DFT results

At the r2SCAN+rVV10 level, the band of the Si-O stretch of OH bonded to Si (mixed with the motion of the slab's own bonds; the higher in wavenumber of 2 such; one mode per cell) at the reacting site after the step O-H* + MoOCl4 → O-MoOCl3* + HCl on α-cristobalite SiO2(101) slab bearing 4.9 single silanols (≡Si-OH) per square nanometer of surface (A_cell = 1.6 nm²) (remark: not checked against measurements; the product may have lower forms) shows a surface-normal component of the infrared intensity per cell of 200 km/mol. According to transition-state theory on optB88-vdW//r2SCAN+rVV10, the reaction NH2* + nPrCOOH → C4H7O2* + NH3 (nPrCOOH = butanoic acid) on amorphous Si3N4 with 4.3 NH2 and 4.3 NH per 100 Å² of surface (1.16 nm² supercell, gas pressure 10 Pa) (remark: r2SCAN+rVV10 missed its lab check on sticking probabilities; its edge-sharing tetrahedra may be unusually reactive; one patch of a glass that a learned potential made; the slab has a lower form) has an Arrhenius activation energy for reaction from the adsorbed state (250 °C) of 0.92 eV, a log10 of the rate constant from the adsorbed state in s⁻¹ at 250 °C of 4.2, a log10 kr (reverse reaction, kr in s⁻¹) at 250 °C of 6.0 and a log10 γ (γ = reaction probability per collision) at 250 °C of -3.3. At the harmonic transition-state theory on optB88-vdW//rev-vdW-DF2 level, CHCHCHC* dissociation into CHCHC* and CH* on O-precovered Ru(0001) (11.8 O/nm²) (lateral cell area: 1.02 nm²) (remark: the same calculation in rev-vdW-DF2 missed its lab check on clean surfaces' barriers) shows a log10(k1/s⁻¹), forward step, T = 200 °C of 2.1, a log10(k1/s⁻¹), forward step, T = 300 °C of 4.0 and a log10(k1/s⁻¹), forward step, T = 400 °C of 5.4. At the r²SCAN level, an In atom (with a share of the trapped electrons; neighbours O at 2.01, 2.17 and 2.22 Å; nearest metal In at 2.81 Å; 2.04 Å from the defect) at an O vacancy (charge 0; the missing O was bonded to 3 In and 1 Zn; nearest metals In at 1.5 Å, In at 2.0 Å, In at 2.4 Å, Zn at 2.5 Å and Zn at 3.1 Å) in amorphous InGaZnO4 (remark: not checked against measurements; a learned potential made the glass; with the core hole its sign may differ) shows an In 1s binding energy shift in the initial-state approximation, relative to the In mean in the pristine film of 0.08 eV and an initial-state In 1s core-level binding energy shift relative to the same atom in the defect-free structure of 0.15 eV. At the r2SCAN + Boltzmann transport with a constant mean free path level, 4H hexagonal Ag (r2SCAN-optimized geometry) (remark: this method missed its lab check) shows an ordinary Hall coefficient for B ∥ a and ωcτ ≪ 1 at 295 K (RH < 0 for electrons) of -0.807 ×10⁻¹⁰ m³/C, an ordinary Hall coefficient R0 in the low-field limit (T = 295 K, H ∥ c, negative for electrons) of -0.555 ×10⁻¹⁰ m³/C and an ordinary ⟨RH⟩ (295 K, B → 0, orientation average) of -0.723 ×10⁻¹⁰ m³/C. According to r2SCAN + spin-orbit coupling + Boltzmann transport with a constant mean free path, stumpflite (PtSb) (r2SCAN-optimized geometry) (remark: the same calculation in r2SCAN missed its lab check) has an apparent carrier density 1/(e·abs(⟨RH⟩)) at 295 K of 4.53 ×10²² cm⁻³ and a Hall mobility at 295 K divided by the mean free path in nm of 1.18 cm² V⁻¹ s⁻¹. According to DD-RSH-CAM, Ni on Ta's site in Ta3N5 (Cmcm) (on the 8f site with 6 N neighbours at a mean 2.09 Å) (remark: this method missed its lab check on levels) has an emission bandwidth at room temperature for electron capture by a center of charge -2 of 0.53 eV. At the LAK level, N-substituted O site in an a-Ta2O5 stack with TiN(001) electrodes on both sides and 5.2 more O per square nanometre (interface 1, a-Ta2O5 side, 9.9 Å from the electrode's surface plane, site bonded to 2 Ta, 8.6×10¹³ /cm²) (remark: one site in one model) shows a charge state q(EF = EF,electrode) of -1 e, a Bader charge transfer from defect to electrode, in electrons gained by the electrode of -0.31 and a net Bader charge of the N atom of -1.46 e.